{"compound": "Sc8BiSb5 (scandium bismuth antimonide)", "space_group": "I-4, tetragonal", "system": "As on the Sb site (site 1 of 2), 1-in-10 replacement", "method": "PET-OMat-S (machine-learned potential)", "substitution energy E_sub [eV]": -0.56}
{"compound": "Si5C7", "space_group": "Pm, monoclinic", "system": "As on the Si site (site 5 of 5), 1-in-20 replacement", "method": "HSE06 hybrid DFT", "remark": "doubtful: it includes the strain energy of another functional's geometry", "substitution energy E_sub [eV]": 2.59}
{"compound": "intermetallic Pd2CuSn", "space_group": "P4/mmm, tetragonal", "system": "As on the Sn site, 1-in-8 replacement", "method": "DFT (PBEsol)", "substitution energy E_sub [eV]": 1.02}
{"compound": "intermetallic Ag5Cu4", "space_group": "C2/m, monoclinic", "system": "Pt on the Ag site (site 2 of 3), 1-in-20 replacement", "method": "DFT-LDA", "remark": "doubtful: it includes the strain energy of another functional's geometry", "substitution energy E_sub [eV]": -0.35}
{"compound": "BiSb2Te3", "space_group": "P-3m1, trigonal", "system": "S on the Te site (next to 3 Sb), 1-in-24 replacement", "method": "HSE06+D3(BJ)", "substitution energy E_sub [eV]": -0.04}
{"compound": "sphalerite (zinc sulfide)", "system": "Sn on the Zn site, 1-in-16 replacement", "method": "r2SCAN meta-GGA", "substitution energy E_sub [eV]": 2.63}
{"compound": "Hg3ZnS2Se2", "space_group": "Pmm2", "system": "I substituting for S (next to 4 Hg), 1 in 8", "method": "HSE06 hybrid DFT", "remark": "doubtful", "substitution energy E_sub [eV]": 0.58}
{"compound": "ordered Hf0.5Ti0.5Ga", "space_group": "P4/mmm, tetragonal", "system": "W on the Hf site, 1-in-8 replacement", "method": "SCAN+rVV10", "remark": "doubtful: it includes the strain energy of another functional's geometry", "substitution energy E_sub [eV]": 1.23}
{"compound": "rutile-type silica", "system": "As on the Si site, 1-in-8 replacement", "method": "DFT (PBEsol)", "substitution energy E_sub [eV]": 6.78}
{"compound": "NiZrGeAs", "space_group": "P4/nmm, tetragonal", "system": "Pt on the Ni site, 1-in-8 replacement", "method": "r2SCAN meta-GGA", "substitution energy E_sub [eV]": 0.30}
{"compound": "ordered Cs0.5Li0.5Cl", "space_group": "P4/nmm, tetragonal", "system": "Te on the Cl site (6-fold site), 1-in-16 replacement", "method": "SevenNet-l3i5 (machine-learned potential)", "substitution energy E_sub [eV]": 3.24}
{"compound": "intermetallic HfAuIn", "space_group": "P-6m2, hexagonal", "system": "Al on the In site, 1-in-12 replacement", "method": "TM", "remark": "doubtful: it includes the strain energy of another functional's geometry", "substitution energy E_sub [eV]": -0.53}
{"compound": "K2H2MnOF5", "space_group": "P21/m", "system": "N substituting for O, 1 in 4", "method": "DFT (PBEsol)", "remark": "not the ground state", "substitution energy E_sub [eV]": 4.38}
{"compound": "V7Ge", "space_group": "Pm-3", "system": "Al substituting for Ge, 1 in 4", "method": "MS0", "remark": "doubtful: it includes the strain energy of another functional's geometry", "substitution energy E_sub [eV]": 1.07}
{"compound": "1T-zirconium ditelluride", "space_group": "P-3m1, trigonal", "system": "Y on the Zr site, 1-in-9 replacement", "method": "PET-MAD-S 1.6 (machine-learned potential)", "remark": "doubtful: it includes the strain energy of another functional's geometry", "substitution energy E_sub [eV]": -0.64}
{"compound": "InGa3Sb4", "space_group": "Pm", "system": "Sn substituting for Ga (site 2 of 3), 1 in 12", "method": "r2SCAN meta-GGA", "remark": "doubtful", "substitution energy E_sub [eV]": 0.80}
{"compound": "ordered Sn0.5Si0.5O2", "space_group": "Cmmm, orthorhombic", "system": "S on the O site (3-fold site), 1-in-16 replacement", "method": "MACE-MPA-0+D3(BJ) (machine-learned potential)", "substitution energy E_sub [eV]": 4.38}
{"compound": "TiS2I2", "system": "Sb on the S site (site 1 of 2) in a sheet, 1-in-12 replacement", "method": "HSE06 hybrid DFT", "substitution energy E_sub [eV]": 1.51}
{"compound": "AgAlSe2", "space_group": "P42/m", "system": "Cd substituting for Al, 1 in 8", "method": "DFT-LDA", "remark": "doubtful: it includes the strain energy of another functional's geometry", "substitution energy E_sub [eV]": 2.22}
{"compound": "Ba2AgO6I", "space_group": "R-3, rhombohedral", "system": "Br on the I site, 1-in-4 replacement", "method": "PET-OMat-S+D3(BJ) (machine-learned potential)", "substitution energy E_sub [eV]": 3.79}
{"compound": "Pt2Ni12Ge7 (platinum nickel germanide)", "space_group": "P-6, hexagonal", "system": "In on the Ge site (site 1 of 3), 1-in-14 replacement", "method": "DFT (PBEsol)", "substitution energy E_sub [eV]": 1.37}
{"compound": "LiCu2TaSe4", "space_group": "P-42m", "system": "Hf substituting for Ta, 1 in 4", "method": "HSE06 hybrid DFT", "remark": "doubtful: it includes the strain energy of another functional's geometry", "substitution energy E_sub [eV]": 0.19}
{"compound": "intermetallic HfFe5", "space_group": "F-43m, cubic", "system": "Al on the Fe site (16-fold site), 1-in-20 replacement", "method": "PET-OMat-S (machine-learned potential)", "substitution energy E_sub [eV]": -0.89}
{"compound": "intermetallic HfZr4Zn3", "space_group": "P4/mmm, tetragonal", "system": "Lu on the Zr site (next to 4 Hf, 4 Zn and 4 Zr), 1-in-16 replacement", "method": "PET-OMat-S (machine-learned potential)", "substitution energy E_sub [eV]": 0.17}
{"compound": "Ba2IrGaN (barium iridium gallium nitride)", "space_group": "P4/mmm, tetragonal", "system": "Cs on the Ba site, 1-in-12 replacement", "method": "DFT-LDA", "remark": "doubtful: it includes the strain energy of another functional's geometry", "substitution energy E_sub [eV]": 1.75}
{"compound": "Y6RhTe2 (yttrium rhodium telluride)", "space_group": "P31m, trigonal", "system": "S on the Te site, 1-in-6 replacement", "method": "r2SCAN meta-GGA", "substitution energy E_sub [eV]": -0.08}
{"compound": "intermetallic Au3Ag", "space_group": "I4/mmm, tetragonal", "system": "In on the Au site (site 1 of 2), 1-in-24 replacement", "method": "PET-MAD-S 1.6 (machine-learned potential)", "substitution energy E_sub [eV]": -0.46}
{"compound": "La2Pt3AgGe4 (lanthanum platinum silver germanide)", "space_group": "C222, orthorhombic", "system": "Ga on the Ge site (site 3 of 3), 1-in-12 replacement", "method": "r2SCAN meta-GGA", "substitution energy E_sub [eV]": 0.03}
{"compound": "ordered W0.2Mo0.8S0.8Se1.2", "system": "Te on the Se site (site 1 of 6) in a sheet, 1-in-12 replacement", "method": "r2SCAN meta-GGA", "substitution energy E_sub [eV]": 0.78}
{"compound": "ordered InSe0.75S0.25", "space_group": "P6_3mc, hexagonal", "system": "As on the Se site (site 3 of 3), 1-in-18 replacement", "method": "PET-OMat-S+D3(BJ) (machine-learned potential)", "substitution energy E_sub [eV]": 1.49}
{"compound": "In3S4 (indium sulfide)", "space_group": "I4_1/amd, tetragonal", "system": "Ga on the In site (6-fold site), 1-in-12 replacement", "method": "r2SCAN meta-GGA", "substitution energy E_sub [eV]": 0.25}
{"compound": "TiSnS4 (titanium tin sulfide)", "space_group": "I-4, tetragonal", "system": "Ga on the Ti site, 1-in-5 replacement", "method": "MACE-MPA-0 (machine-learned potential)", "substitution energy E_sub [eV]": 2.01}